Si: silicon with 1 Ni, 1 P and 2 H added, and 2 Si removed, structure ef130d / PBEsol / energy change from the start: -0.35 eV